Computed values

tetragonal Bi5PtSr8 (space group #82), neutral Bi-on-Sr antisite defect (3-fold site), 28 atoms per supercell by DFT (r2SCAN) → mean radial displacement of the defect's first coordination shell (positive outward) -0.115 Å, displacement d_max of the most displaced host atom 0.503 Å
As2OS2 (space group P1), neutral O vacancy (site 2 of 2), 30-atom cell by r2SCAN+D3(BJ) → mean radial displacement of the defect's first coordination shell (positive outward) -0.243 Å, displacement d_max of the most displaced host atom 0.595 Å